DFT results

[PBEsol] ScInGa₂O₆ (R3), R3 order with 100% unlike pairs: configurational energy relative to the ordered R3 structure containing 25% unlike pairs = 2.442 meV atom⁻¹